Computed values

With Boltzmann equation in the hybrid HSE06, we obtain for CaGd2Te4 (P2/m) (remark: without scattering by spins) a κL,max/κL,min at 300 K (HSE06, BTE) of 2.19, a κL along the lowest-κL direction (HSE06, 300 K) of 1.44 W/mK and a HSE06-BTE ⟨κl⟩ at 300 K of 2.40 W/mK.